Calculated properties

| compound | space group | case | method | remark | result |
|---|---|---|---|---|---|
| reaction GaH(OH)(g) + e⁻ → Ga(OH)⁺(g) + H(g) + 2e⁻ | - | - | ωB97M-V//ωB97X-D3(BJ) | not checked against measurements | thermochemical onset at 0 K 10.62 eV |
| stack of α-In2Se3 (fourfold side up), α-In2Se3 (fourfold side down) and α-In2Se3 (fourfold side down) (bottom to top) in AcBbA CbBaC AbBcA stacking | - | stacking sequence read from the bottom up, capital letters denote anions | DFT-LDA | not checked against measurements | unit-cell parameter frozen at the single-layer value 3.982 Å |
| gadolinium substituted on the zirconium site at the 180° domain wall on (010) in ferroelectric Pca2_1 ZrO2 | - | wall without tetragonal-mode reversal or polar-layer shift, moving with O kept inside its cation tetrahedron, one q = -1 defect per 54 Å² of wall, located at (0, 0, 0) in the non-polar parent cell | LDA on r2SCAN+rVV10 geometries | not checked against measurements; the wall slides freely from some places; uncorrected for its images' field, which can attract the wall | domain-wall step barrier through the defect, easier direction 0.028 eV; energy barrier for the domain wall to step through the defect in the harder direction 0.193 eV; overall energy barrier for the domain wall to pass the defect, easier direction 0.410 eV; overall activation energy for the domain wall to cross the defect, harder direction 0.411 eV |
| aqueous-phase reaction of H2O with SiH2F-SiH3 (Si cluster model) that breaks the Si-Si bond | - | 3 additional explicit water molecules, pure water, associative mechanism | ωB97M-V/C-PCM//B3LYP-D4 | this method missed its lab check; the change with temperature is unreliable; the vibrations don't confirm a saddle | log10 of the Eyring rate constant per bond (s⁻¹) in pure water at 80 °C -3.6; log10 of the Eyring rate constant per bond (s⁻¹) in pure water at 160 °C -2.0 |
| Ba2Mg17 | R-3m | r2SCAN structure | HSE06 + Boltzmann transport with a constant mean free path | the same calculation in r2SCAN missed its lab check | ordinary Hall coefficient R_0 at 295 K in a weak field parallel to a (negative for electron-like carriers) 4.75 ×10⁻¹⁰ m³/C; R_H (ordinary, B → 0, B ∥ c, T = 295 K, negative if electron-like) 5.43 ×10⁻¹⁰ m³/C; orientationally averaged weak-field ordinary Hall coefficient at 295 K 4.97 ×10⁻¹⁰ m³/C |
| gas-phase reaction IrCl3 + SiH4 → IrHCl2 + SiH3Cl | - | - | CCSD(T)//PBE0-D3(BJ) | not checked against measurements; the program warned about an electronic state | molar enthalpy of reaction, Δ_rH_m, at 298 K -99.6 kJ mol⁻¹ |
| cubic diamond (carbon) | - | Os_C, M_tot = 1 μ_B at q = +1, M_tot = 0 μ_B at q = 0 | HSE06 hybrid DFT | such values missed their lab check | E_rel (q = +1, from the q = 0 geometry) 0.05 eV; Huang–Rhys factor S for relaxation in charge state +1 from the geometry of charge state 0 0.50; ħΩ (charge +1, +1/0 configuration coordinate) 92 meV; E_rel (q = 0, from the q = +1 geometry) 0.05 eV; Huang–Rhys factor S for relaxation in charge state 0 from the geometry of charge state +1 0.52; ħΩ (charge 0, +1/0 configuration coordinate) 98 meV |
| cyclo[CH(SiI3)CHCHCHCH](a) → Cp(a) + SiI3(a) step on a Mo3Si(110) slab with Si termination | - | - | optB88-vdW//rev-vdW-DF2 | the same calculation in rev-vdW-DF2 missed its lab check | E_TS − E_IS, with the adsorbed reactant as initial state 0.43 eV; E_TS − E(gas-phase reactant) -1.94 eV |
| polar o-phase (Pca21) Hf0.5Zr0.5O2 (111) film with 5 layers of metal ions and vacuum on both sides | - | polar direction c, Hf/Zr/Hf/Zr plane sequence, each surface loses 2 O and gains as many NH per 45 Å² cell | r2SCAN+rVV10 | not checked against measurements | mean bond distance to the cations for 3-coordinate NH on the positively polarised face 2.29 Å; ⟨q_Bader⟩ for NH coordinated by 3 cations on the positive polar face -1.25 e; ⟨M–O⟩ bond length of 2-coordinated O at the positive polar (P⁺) termination 2.02 Å; mean Bader partial charge on oxygen atoms bridging 2 cations at the face toward which the polarization points -1.29 e; ⟨M–O⟩ bond length of 3-coordinated O at the positive polar (P⁺) termination 2.14 Å; mean Bader partial charge on oxygen atoms bridging 3 cations at the face toward which the polarization points -1.35 e |
| vacant O site in amorphous In–Ga–Zn oxide (In:Ga:Zn = 1:2:1) | - | structure 8, 171 atoms per cell | HSE06 + transition-state theory with r2SCAN prefactors | a learned potential made the glass; not checked against measurements; the highest saddle's energy is only estimated; corrected for the glass's own relaxation | E_a of defect diffusion in charge state +2, 100–400 °C 1.30 eV; log₁₀(D₀ / cm² s⁻¹) for charge state +2, 100–400 °C -1.6 |
| SiMeCl3 adsorbed on bare Ge(100), with buckled dimers (p(2×2)) | - | molecular adsorption, coverage 0.78 nm⁻² | r2SCAN+rVV10 | at best metastable, as a reacted form is lower in r2SCAN+rVV10 | total Bader charge summed over the adsorbate atoms, net of nuclear charge -0.02 e; change in vacuum level on adsorption -0.34 eV |
| IGZO | P2/m | N_O-Vac_In pair, Ga and Zn ordered in rows, charge 0, spin 1, on the In site with 6 O at a mean 2.19 Å and the O site with 1 Ga and 3 In at a mean 2.15 Å, about C1 symmetry, nucleus: N with 1 O at 1.23 Å, 1 Zn at 2.13 Å and 2 In at 2.36 to 2.45 Å, part of the defect and with the most spin | HSE06 hybrid DFT | - | isotropic hyperfine parameter A_iso of ¹⁴N 9.84 MHz; ¹⁴N anisotropic hyperfine constant b (A∥ = a + 2b) -11.7 MHz; quadrupolar coupling constant C_Q for nitrogen-14 1.66 MHz; EFG asymmetry parameter η 0.15; Voronoi spin population of the atom 0.864 electrons; integrated s spin density inside the atomic PAW sphere 0.017 electrons |
| clean NiSi(010) surface (indexed in Pnma with b as the shortest axis) | - | Al atom (bonded to 2 C and Cl, and to 2 Ni of the surface) of intact adsorbed AlMe2Cl, θ = 0.89 nm⁻² | PBEsol ΔSCF on r2SCAN+rVV10 geometries | not checked against measurements; the thin slab distorts; the surface is metastable, as it has a lower form; at best metastable, as a reacted form is lower | Al 2p3/2 binding energy shift relative to Al bonded to 2 C and Cl in gas-phase AlMe2Cl, with the work function of the adsorbate-free surface added -2.48 eV |
| SiGe (F-43m) with Sn on 0.926% of the Ge sites (2.2×10²⁰ cm⁻³) | - | ordered alloy, periodic array of neutral dopants, at the undoped r2SCAN lattice, no spin-orbit coupling | TASK on r2SCAN geometries | not checked against measurements | relative conduction band velocity at E_F assuming one electron per dopant (doped over undoped, with the dopant-array band-folding correction) 1; conduction-band unfolding weight at the nominal Fermi energy for one electron per impurity 99 %; Sn-projected weight of the conduction band at the E_F expected for one electron per dopant 0.4 %; contribution of the replaced host atom to the conduction band before doping, at the Fermi level for one electron per dopant 0.5 % |
| reaction Ru(C6H6)(tmm)* → Ru(CH2C(CH)CH2)(C6H6)* + H* on Ru(0001) precovered with 12.6 O per nm² | - | 1.59 nm² cell, tmm: trimethylenemethane | optB88-vdW//rev-vdW-DF2 | the same calculation in rev-vdW-DF2 missed its lab check on clean surfaces' barriers; the barrier may be too low, as DFT didn't follow the whole path | reverse reaction barrier with respect to separately adsorbed products 0.90 eV |
| gaseous NiCl(NH2)⁻ | - | doublet, anion of: amidochloronickel | ωB97X-D3(BJ) | - | distance between Ni and Cl 2.174 Å; distance between Ni and N 1.828 Å; chlorine–nickel–nitrogen angle 180 deg |